Computed values

Crystal & Case & Method & Remark & Absolute domain-to-domain energy difference of the defect [eV] \\
\hline
Al in place of Hf paired with a vacancy of O at the 180° domain wall on (010) in polar orthorhombic (Pca21) Hf0.5Zr0.5O2 & with the tetragonal pattern reversed and the polar layers in register, which is locally Pbca, cations ordered in planes that alternate along c, charge +1, defect at (0, 0, 0) and (-0.25, -0.25, -0.25) of the non-polar parent's cell, 3-fold O site, one defect per 53 Å² of wall & r2SCAN on r2SCAN+rVV10 geometries & not checked against measurements; the defect partly reverses its neighbours; the defect changes its form as the wall passes; the defect's form is only metastable; uncorrected for its images' field, which can attract the wall & 0.257 \\
Al substituting for Hf paired with an O vacancy at the 180° domain wall on (100) in polar orthorhombic (Pca2₁) HfO$_2$ & with the tetragonal pattern reversed and the polar layers in register, charge +1, defect at (0, 0, 0) and (-0.25, -0.25, 0.25) of the non-polar parent's cell, 3-fold O site, one defect per 51 Å² of wall & LDA on r2SCAN+rVV10 geometries & not checked against measurements; uncorrected for its images' field, which can attract the wall & 0.003 \\
La substituting for Hf paired with an O vacancy at the 180° domain wall on (010) in polar orthorhombic (Pca2₁) HfO$_2$ & DW with no tetragonal-mode reversal or polar-layer shift, charge state +1, complex at (0, 0, 0) and (0.25, -0.25, -0.25) of the nonpolar parent, 3-coordinate O site, 53 Å² of DW per complex & r2SCAN on r2SCAN+rVV10 geometries & not checked against measurements; the defect's form is only metastable; uncorrected for its images' field, which can attract the wall; the defect changes its form as the wall passes & 0.457 \\
Y substituting for Zr paired with an O vacancy at the 180° domain wall on (100) in polar orthorhombic (Pca2₁) ZrO$_2$ & with the tetragonal pattern reversed and the polar layers in register, charge +1, defect at (0, 0, 0) and (0.25, -0.25, 0.25) of the non-polar parent's cell, 3-fold O site, one defect per 51 Å² of wall & LDA on r2SCAN+rVV10 geometries & not checked against measurements; the defect changes its form as the wall passes; uncorrected for its images' field, which can attract the wall & 0.005 \\